Simulation summary

Sc6Rh5Si [Cmmm]; DFT (r2SCAN); D(EF) 0.36 per eV per atom